DFT results

1. Pd2In3 (P4/mbm), (100) surface, 7.3 Å film: DFT (r2SCAN) D(E) averaged from about 0.2 eV below to about 0.2 eV above E_F 0.484 states/eV per atom
2. Mg2ZnSi (magnesium zinc silicide) (Amm2, orthorhombic), (010) face, 11.7 Å thick: HISS D(E) averaged from about 0.2 eV below to about 0.2 eV above E_F 0.279 states/eV per atom
3. IrPtGe2 (P21/m), (010) surface, 7.4 Å film: BLYP D(E) averaged from about 0.2 eV below to about 0.2 eV above E_F 0.517 states/eV per atom
4. Ir-Rh compound Ir3Rh (I4/mmm, tetragonal), (100) face, 7.6 Å thick: DFT (r2SCAN) D(E) averaged from about 0.2 eV below to about 0.2 eV above E_F 1.516 states/eV per atom